1. Au2Cs3P2Rb (Pm): HSE06 hybrid DFT (remark: without LO-TO splitting) top optical phonon 292 cm⁻¹
2. magnesium dicarbide (MgC2) (P42/mnm), +1.6% equibiaxial strain in (110): r2SCAN meta-GGA (remark: without LO-TO splitting) top optical phonon 1983 cm⁻¹
3. BaSrAgBi (F-43m), at 2 GPa: BLYP (remark: without LO-TO splitting) top optical phonon 95 cm⁻¹
4. BrILa2O2 (P4mm): r²SCAN+D3(BJ) (remark: without LO-TO splitting) top optical phonon 462 cm⁻¹
5. NiPt (R-3m), +1.5% equibiaxial strain in (10-10): EAM (force field) (remark: without LO-TO splitting) top optical phonon 244 cm⁻¹
6. Mg3ZnO4 (P3m1), +1.5% biaxial strain in the (0001) plane: DFT (PBEsol) (remark: without LO-TO splitting) top optical phonon 626 cm⁻¹
7. AsBaMoO6 (P312): HSE06 hybrid DFT (remark: without LO-TO splitting) top optical phonon 760 cm⁻¹
8. WO3 (Pm-3m), +4.5% shear strain between [001] and [110]: r2SCAN meta-GGA (remark: without LO-TO splitting) top optical phonon 606 cm⁻¹